Calculations on CdZnSeTe [Pmm2] (-2.4% biaxial strain in the (100) plane) with SevenNet-l3i5+D3(BJ) (machine-learned potential) yield a lowest optical phonon at the zone centre (negative if imaginary) of 34.15 cm⁻¹.

Calculations on Cs₂MoCl₃Br₃ [R3m] with PET-OMat-S (machine-learned potential) yield a lowest optical phonon at the zone centre (negative if imaginary) of 28.86 cm⁻¹.

Calculations on ordered Sc₀.₅In₀.₅N [R3̄m] (+1.2% (0001) biaxial strain) with PET-OMAD-S (machine-learned potential) yield a lowest optical phonon at the zone centre (negative if imaginary) of 143.3 cm⁻¹.

Calculations on zinc blende cadmium(II) telluride [F4̄3m] (+3% biaxial strain in (111), no Poisson relaxation) with PET-MAD-S 1.6+D3(BJ) (machine-learned potential) yield a lowest optical phonon at the zone centre (negative if imaginary) of 124.3 cm⁻¹.

Calculations on B₄P₂AsSb [R3m] with GFN1-xTB (tight binding) yield a lowest optical phonon at the zone centre (negative if imaginary) of 81.73 cm⁻¹.

With DFT-PBE, we obtain for Al₄P₃Bi [Amm2] a lowest optical phonon at the zone centre (negative if imaginary) of 39.46 cm⁻¹.

Calculations on AlB₅As₆ [Amm2] with GFN1-xTB (tight binding) yield a lowest optical phonon at the zone centre (negative if imaginary) of -252.2 cm⁻¹.

Calculations on ScTaPt₂Ga₂ [Pmc2₁] with MACE-MPA-0 (machine-learned potential) yield a lowest optical phonon at the zone centre (negative if imaginary) of 59.13 cm⁻¹.

Calculations on Ti₄Co₇Al₆ [Im3̄m] with MACE-MPA-0 (machine-learned potential) yield a lowest optical phonon at the zone centre (negative if imaginary) of 48.62 cm⁻¹.

With rigid-ion Morse (force field), we obtain for Ba₃SnTi₂O₉ [Amm2] (remark: doubtful) a lowest optical phonon at the zone centre (negative if imaginary) of 95.90 cm⁻¹.

Calculations on Pb₃GeSn₂ [Imm2] with SevenNet-0 (machine-learned potential) (remark: doubtful: it relaxed to a cell whose proportions differ from the given one's by over 8%) yield a lowest optical phonon at the zone centre (negative if imaginary) of 15.26 cm⁻¹.

With DFT-PBE, we obtain for BeZnSeTe [P3m1] a lowest optical phonon at the zone centre (negative if imaginary) of 62.48 cm⁻¹.